DFT results

With r²SCAN, we obtain for RuNb$_{38}$O$_{39}$ in Pmmm, No. 47 a bulk modulus B$_{0}$ of 261 GPa.